[rev-vdW-DF2//r2SCAN+rVV10] HfF4(100), reaction Hf(SCH3)3* + F* + CH3SH(g) → Hf(SCH3)4* + HF(g) at a top Hf atom (originally bonded to 6 F), 1.52 nm² cell (remark: not checked against measurements; a state may be metastable): reaction energy of ligand uptake = 1.06 eV
[PBEsol ΔSCF on HSE06 geometries] HfO₂-on-SiO₂ dielectric stack on the (110) surface of silicon, Hf atom (bonded to 7 O at 1.99 to 2.38 Å; 1.9 Å from the defect's centre; 5.1 Å into the amorphous HfO2 from the SiO2/HfO2 interface nearest the channel's lower face) at an O vacancy (charge +2; 4.8 Å into the amorphous HfO2 from the SiO2/HfO2 interface nearest the channel's upper face) in a stack (remark: atoms' shifts narrowly missed their lab check; one small model of the interface; includes a wider rearrangement of the stack; a final state kept from drawing electrons into an empty level; the frozen core made Hf's shifts 21% too large in test molecules): Hf 4f CLS vs. mean BE inside defect-free a-HfO₂ = 0.51 eV, initial-state part of ΔEB(Hf 4f) w.r.t. the mean EB of interior sites in amorphous HfO₂ with the defect absent = 0.67 eV, core-hole relaxation contribution to the Hf 4f chemical shift vs. the defect-free a-HfO₂ interior average = -0.16 eV